Simulation summary

CsTlO2 (space group R-3m), -2.25% biaxial strain in the (0001) plane by DFT-LDA → strain-induced change in total energy 10.99 meV per atom, mean in-plane stress σ∥ (positive = tensile) -4.694 GPa